Computed values

Calculations on the fcc Cu(001) / 7 F atoms per nm² / fcc Cu(001) junction (listed from the bottom up, close-packed rows parallel) with DFT-r2SCAN (remark: an idealized interface) yield a mean Bader charge of the interlayer's F atoms of -0.74 e and a shortest F-Cu distance of 2.09 Å.